Q: What does DFT-PBEsol give for Al2CoRh3Ni2 (space group Fmmm) (remark: doubtful: the cell and its end members may not have kept one structure)?
A: The ΔH_mix relative to AlCo2Ni (P4/mmm) and AlRh2Ni (P4/mmm) is 28.45 meV/atom.

Task: estimate the AM05+SOC result for Al2Co3RhNi2 (space group Fmmm) (remark: doubtful: it includes the strain energy of another functional's geometry).
Answer: ΔH_mix relative to AlCo2Ni (P4/mmm) and AlRh2Ni (P4/mmm) 36.31 meV/atom

Task: estimate the HISS result for AlCoRhNi (space group Pmmm) (remark: doubtful: the cell and its end members may not have kept one structure).
Answer: ΔH_mix relative to AlCo2Ni (P4/mmm) and AlRh2Ni (P4/mmm) -202.9 meV/atom